Q: What does r2SCAN+rVV10 give for the etch step (*Si)3Si(CH3) + HF(g) → (*Si)3SiF + CH4(g) (HF replacing CH3) on CH3-functionalized silicon (111) with a single Si-CH3 bond at each outermost atom (computational cell spanning 1.15 nm² in the surface plane) (remark: its k-points omit Γ, so the gap may be too wide)?
A: The bottom of the slab's unoccupied states relative to vacuum at the end of the step, with any evolved gas removed is -2.92 eV.